Task: estimate the kinetic Monte Carlo on r2SCAN result for the oxygen left on a one-atom-thick palladium overlayer on the (111) face of gold by an exposure of 1000 L to O2 at 480 K.
Answer: O* coverage 0.24 ML

Task: estimate the PET-MAD (a learned potential) result for O hopping along Si⁰-Si²⁺-O at a Si(001)/SiO2 interface, model B (entry 33: Si-Si 2.37 Å, Si-O-Si 143°) at +1.0% strain with charge +1.
Answer: form. energy (ref. atom in c-Si and same-charge host) -1.29 eV and ΔE of the hop 5.53 eV